First-principles data

According to r²SCAN+rVV10, arsenic-tellurium-selenium-sulfur glass (13 at.% As, 15 at.% Te, 41 at.% Se and 31 at.% S) (remark: a learned potential made the glass) has a gravimetric density of 3.990 g/cm3, an elastic modulus (E) of 14.4 GPa, an average atomic coordination of 2.16, a mean nearest-neighbour bond distance of 2.375 Å and a formation energy of 0.0698 eV atom⁻¹.
At the r²SCAN+rVV10 level, amorphous Si40B36Al24 oxide (remark: a learned potential made the glass) shows a gravimetric density of 2.221 g/cm3, an elastic modulus (E) of 57.8 GPa, an average cation CN of 3.71, a mean nearest-neighbour bond distance of 1.589 Å and a formation energy of -2.84 eV atom⁻¹.
According to r²SCAN, FeCoB metallic glass (atomic ratio Fe:Co:B = 68:10:22) (remark: a learned potential made the glass) has a gravimetric density of 7.426 g/cm3, an average atomic coordination of 12.1, a mean nearest-neighbour bond distance of 2.452 Å and a formation energy of 0.00221 eV atom⁻¹.
According to a learned potential, a-Si<sub>11.6</sub>Ta<sub>11.6</sub>La<sub>9.9</sub>O<sub>66.9</sub> has a specific mass of 5.503 g/cm3, a total atom concentration of 68.07 atoms/nm³ and an average cation coordination of 5.611.
According to r²SCAN+rVV10, a-Ga<sub>34.4</sub>In<sub>2.8</sub>Sn<sub>2.4</sub>O<sub>60.5</sub> (remark: a learned potential made the glass) has a gravimetric density of 5.481 g/cm3, an elastic modulus (E) of 117 GPa, an average cation CN of 4.77, a mean nearest-neighbour bond distance of 1.927 Å and a formation energy of -1.97 eV atom⁻¹.
According to r²SCAN+rVV10, a-Si<sub>21.9</sub>Li<sub>12.1</sub>Al<sub>6.5</sub>O<sub>59.5</sub> (remark: a learned potential made the glass) has a gravimetric density of 2.393 g/cm3, an elastic modulus (E) of 72.6 GPa, an average cation CN of 3.92, a mean nearest-neighbour bond distance of 1.754 Å and a formation energy of -2.92 eV atom⁻¹.
At the r²SCAN+rVV10 level, amorphous Ge10Te70S20 (remark: a learned potential made the glass) shows a gravimetric density of 5.056 g/cm3, an elastic modulus (E) of 18.8 GPa, an average atomic coordination of 2.36, a mean nearest-neighbour bond distance of 2.635 Å and a formation energy of 0.0192 eV atom⁻¹.
According to r²SCAN+rVV10, a-B<sub>26.4</sub>Si<sub>11.3</sub>O<sub>62.3</sub> (remark: a learned potential made the glass) has a gravimetric density of 1.956 g/cm3, an elastic modulus (E) of 32.4 GPa, an average cation CN of 3.30, a mean nearest-neighbour bond distance of 1.458 Å and a formation energy of -2.66 eV atom⁻¹.
According to r²SCAN+rVV10, amorphous Si0.71P0.29O2.145 (remark: a learned potential made the glass) has a gravimetric density of 2.339 g/cm3, an elastic modulus (E) of 63.8 GPa, an average cation CN of 4.04, a mean nearest-neighbour bond distance of 1.601 Å and a formation energy of -2.73 eV atom⁻¹.
According to r²SCAN+rVV10, a-GeAsSeS (atomic ratio Ge:As:Se:S = 6:44:37:13) (remark: a learned potential made the glass) has a gravimetric density of 4.130 g/cm3, an elastic modulus (E) of 16.2 GPa, an average atomic coordination of 2.56, a mean nearest-neighbour bond distance of 2.402 Å and a formation energy of -0.0468 eV atom⁻¹.
At the r²SCAN+rVV10 level, a-SiSeS (atomic ratio Si:Se:S = 10:14:76) (remark: a learned potential made the glass) shows a gravimetric density of 2.298 g/cm3, an elastic modulus (E) of 9.98 GPa, an average atomic coordination of 2.20, a mean nearest-neighbour bond distance of 2.128 Å and a formation energy of -0.113 eV atom⁻¹.
At the r²SCAN level, amorphous Co86Ta14 (remark: a learned potential made the glass) shows a gravimetric density of 10.67 g/cm3, an average atomic coordination of 12.5, a mean nearest-neighbour bond distance of 2.565 Å and a formation energy of 0.0691 eV atom⁻¹.
According to r²SCAN+rVV10, amorphous Ge8Te60S32 (remark: a learned potential made the glass) has a gravimetric density of 4.717 g/cm3, an elastic modulus (E) of 17.6 GPa, an average atomic coordination of 2.27, a mean nearest-neighbour bond distance of 2.558 Å and a formation energy of 0.0334 eV atom⁻¹.
At the r²SCAN+rVV10 level, a-Zr<sub>29.7</sub>Ti<sub>3.7</sub>O<sub>66.7</sub> (remark: a learned potential made the glass) shows a gravimetric density of 5.391 g/cm3, an elastic modulus (E) of 140 GPa, an average cation CN of 6.53, a mean nearest-neighbour bond distance of 2.118 Å and a formation energy of -3.62 eV atom⁻¹.
According to r²SCAN+rVV10, a-Si<sub>23.6</sub>Y<sub>11.6</sub>O<sub>64.7</sub> (remark: a learned potential made the glass) has a gravimetric density of 3.386 g/cm3, an elastic modulus (E) of 84.4 GPa, an average cation CN of 4.79, a mean nearest-neighbour bond distance of 1.929 Å and a formation energy of -3.25 eV atom⁻¹.
At the r²SCAN+rVV10 level, a-Si<sub>19.8</sub>K<sub>11.5</sub>B<sub>5.5</sub>P<sub>2.8</sub>O<sub>60.5</sub> (remark: a learned potential made the glass) shows a gravimetric density of 2.253 g/cm3, an average cation CN of 4.72, a mean nearest-neighbour bond distance of 2.124 Å and a formation energy of -2.73 eV atom⁻¹.
At the r²SCAN+rVV10 level, a-Zr<sub>20</sub>Si<sub>13.3</sub>O<sub>66.7</sub> (remark: a learned potential made the glass) shows a gravimetric density of 4.068 g/cm3, an elastic modulus (E) of 100 GPa, an average cation CN of 5.27, a mean nearest-neighbour bond distance of 1.968 Å and a formation energy of -3.34 eV atom⁻¹.
According to a learned potential, amorphous Al47Si35Y18 oxide has a specific mass of 3.093 g/cm3, a total atom concentration of 76.30 atoms/nm³ and an average cation coordination of 4.612.
At the r²SCAN+rVV10 level, amorphous Si59K30P11 oxide (remark: a learned potential made the glass) shows a gravimetric density of 2.296 g/cm3, an elastic modulus (E) of 39.3 GPa, an average cation CN of 4.79, a mean nearest-neighbour bond distance of 2.131 Å and a formation energy of -2.78 eV atom⁻¹.
According to r²SCAN+rVV10, a-SiSe<sub>9</sub> (remark: a learned potential made the glass) has a gravimetric density of 3.963 g/cm3, an elastic modulus (E) of 12.0 GPa, an average atomic coordination of 2.20, a mean nearest-neighbour bond distance of 2.336 Å and a formation energy of -0.0604 eV atom⁻¹.
According to r²SCAN+rVV10, a-Zn<sub>22</sub>Ge<sub>12.2</sub>Sn<sub>6.5</sub>O<sub>59.3</sub> (remark: a learned potential made the glass) has a gravimetric density of 5.412 g/cm3, an elastic modulus (E) of 94.8 GPa, an average cation CN of 4.61, a mean nearest-neighbour bond distance of 1.949 Å and a formation energy of -1.68 eV atom⁻¹.
At the r²SCAN+rVV10 level, amorphous Sb52Si9S39 (remark: a learned potential made the glass) shows a gravimetric density of 4.437 g/cm3, an elastic modulus (E) of 21.9 GPa, an average atomic coordination of 2.75, a mean nearest-neighbour bond distance of 2.580 Å and a formation energy of -0.182 eV atom⁻¹.
According to r²SCAN, CoAlHf metallic glass (atomic ratio Co:Al:Hf = 66:17:17) (remark: a learned potential made the glass) has a gravimetric density of 9.380 g/cm3, an average atomic coordination of 12.4, a mean nearest-neighbour bond distance of 2.643 Å and a formation energy of -0.151 eV atom⁻¹.
According to r²SCAN+rVV10, amorphous Zn50W20Ge15Mg15 oxide (remark: a learned potential made the glass) has a gravimetric density of 5.621 g/cm3, an elastic modulus (E) of 75.7 GPa, an average cation CN of 4.69, a mean nearest-neighbour bond distance of 1.941 Å and a formation energy of -2.01 eV atom⁻¹.